## Hf2Zr3O10 [C2/m]
SevenNet-l3i5 (machine-learned potential) results
minimum optical phonon frequency ω<sub>min</sub> at the Γ point (imaginary modes negative): 71.27 cm^-1